First-principles data

When NbAu₃ (P4/nmm) is calculated with DFT-PBEsol, the density of states within about 0.2 eV of the Fermi level is 0.758 states/eV per atom.
When YCuAg (Cmcm) is calculated with DFT-r2SCAN, the density of states within about 0.2 eV of the Fermi level is 0.579 states/eV per atom, the Drude plasma energy (mean over directions) is 4.602 eV and the resistivity times mean free path, ρλ (mean over directions) is 13.24 10⁻¹⁶ Ω m².
When WNb₂C₃ (Amm2) is calculated with DFT-HSE06, the density of states within about 0.2 eV of the Fermi level is 0.415 states/eV per atom.
We ran r²SCAN+rVV10 on Ni5SbTe2 (I4/mmm) (at 2 GPa) and found that its density of states within about 0.2 eV of the Fermi level is 0.661 states/eV per atom.
When Ti₃Ru₄Cu (Pmmm) (fixed Ti₃Ru₄Al cell) is calculated with DFT-r2SCAN, the density of states within about 0.2 eV of the Fermi level is 0.677 states/eV per atom.
When SrScZn₄ (Pmmm) is calculated with SOGGA11, the density of states within about 0.2 eV of the Fermi level is 0.725 states/eV per atom.
We ran DFT-r2SCAN on Ni₂Si (dinickel silicide) (Pmmn) and found that its density of states within about 0.2 eV of the Fermi level is 0.384 states/eV per atom, its Drude plasma energy (mean over directions) is 4.298 eV and its resistivity times mean free path, ρλ (mean over directions) is 12.98 10⁻¹⁶ Ω m². Experimentally, Ni2Si (Pnma) has a plasma energy of 2.4 eV (optical).
We ran DFT-HSE06 on Si3C (Pmn21) (-1.5% biaxial strain in the (100) plane, other dimensions held) and found that its density of states within about 0.2 eV of the Fermi level is 0.041 states/eV per atom.
We ran HSE12s on InBi (indium bismuthide) (F4̄3m) and found that its density of states within about 0.2 eV of the Fermi level is 0.023 states/eV per atom.
When ScNiGe (P6₃mc) (fixed ScNiSn cell) is calculated with WC, the density of states within about 0.2 eV of the Fermi level is 0.795 states/eV per atom.
We ran DFT-HSE06 on Nb₄SiC₂P (P6̄m2) and found that its density of states within about 0.2 eV of the Fermi level is 0.263 states/eV per atom.
When Ta₄V₂C₃ (P3m1) (fixed Ta₄Nb₂C₃ cell) is calculated with r²SCAN+SOC, the density of states within about 0.2 eV of the Fermi level is 0.324 states/eV per atom.
When HfTiN (P4/nmm) is calculated with DFT-r2SCAN, the density of states within about 0.2 eV of the Fermi level is 0.490 states/eV per atom, the Drude plasma energy (mean over directions) is 4.566 eV, the Drude plasma energy (in the basal plane) is 5.421 eV, the Drude plasma energy (along c) is 1.941 eV, the resistivity times mean free path, ρλ (mean over directions) is 12.84 10⁻¹⁶ Ω m² and the resistivity times mean free path, ρλ (in the basal plane) is 9.296 10⁻¹⁶ Ω m².
When Hf₂N (dihafnium nitride) (Pnnm) is calculated with HSE12s, the density of states within about 0.2 eV of the Fermi level is 0.322 states/eV per atom.
When YSi₂Ge₂ (P3̄m1) is calculated with DFT-r2SCAN, the density of states within about 0.2 eV of the Fermi level is 0.498 states/eV per atom, the Drude plasma energy (mean over directions) is 6.199 eV, the Drude plasma energy (in the basal plane) is 6.670 eV, the Drude plasma energy (along c) is 5.129 eV, the resistivity times mean free path, ρλ (mean over directions) is 10.78 10⁻¹⁶ Ω m² and the resistivity times mean free path, ρλ (in the basal plane) is 9.487 10⁻¹⁶ Ω m².
We ran r²SCAN+D3(BJ) on Zr₆Zn₂P (P6̄2m) and found that its density of states within about 0.2 eV of the Fermi level is 1.187 states/eV per atom.
We ran TPSS on Hf₂Ru (P3̄m1) and found that its density of states within about 0.2 eV of the Fermi level is 1.212 states/eV per atom.
When TiRu₅ (P6̄2m) is calculated with DFT-r2SCAN, the density of states within about 0.2 eV of the Fermi level is 1.204 states/eV per atom, the Drude plasma energy (mean over directions) is 4.696 eV, the Drude plasma energy (in the basal plane) is 4.508 eV, the Drude plasma energy (along c) is 5.051 eV, the resistivity times mean free path, ρλ (mean over directions) is 7.370 10⁻¹⁶ Ω m² and the resistivity times mean free path, ρλ (in the basal plane) is 8.131 10⁻¹⁶ Ω m².
When AuSi (Immm) is calculated with MS-PBEl, the density of states within about 0.2 eV of the Fermi level is 0.228 states/eV per atom and the mean Fermi velocity is 7.712 10⁵ m/s.
We ran DFT-HSE06 on InGa₂ (Fd3̄m) (fixed MgGa₂ cell) and found that its density of states within about 0.2 eV of the Fermi level is 0.331 states/eV per atom.
When Zr₂VAlN₂ (Imm2) (fixed Ti₂VAlN₂ cell) is calculated with DFT-PBEsol (remark: doubtful: the average over energy may be far from the value at the Fermi level itself, and can even change the other way), the density of states within about 0.2 eV of the Fermi level is 0.585 states/eV per atom.
When IrPt (Pm-3m) is calculated with vdW-DF2, the density of states within about 0.2 eV of the Fermi level is 1.739 states/eV per atom and the mean Fermi velocity is 3.294 10⁵ m/s.
We ran DFT (LDA) on WRhPtNi (I-4m2) and found that its density of states within about 0.2 eV of the Fermi level is 0.646 states/eV per atom and its mean Fermi velocity is 3.998 10⁵ m/s.
When Ca₂AuCuP₂ (P6̄m2) (under biaxial strain of +0.5% in the (101̄0) plane) is calculated with DFT-r2SCAN, the density of states within about 0.2 eV of the Fermi level is 0.179 states/eV per atom, the energy relative to the unstrained cell is 0.429 meV/atom and the mean in-plane stress, positive in tension is 0.701 GPa.